Calculated properties

[PBEsol on HSE06 geometries] low quartz (silica), selenium incorporated on the oxygen sublattice (Se_{O}), charge -1, spin 1/2, about C1 symmetry (remark: this charge is never the stable one): summed spin population Σρ(O) = 0.32 electrons, summed spin population Σρ(Se) = 0.21 electrons, summed spin population Σρ(Si) = 0.47 electrons